{"formula": "Sr₃Mg₂Bi₄", "sg": "C2/m, monoclinic", "xc": "r2SCAN+rVV10", "V/N [Å^3/atom]": 33.3}
{"formula": "Cs₃GaF₇", "sg": "P4/mbm, tetragonal", "xc": "r²SCAN", "V/N [Å^3/atom]": 19.8}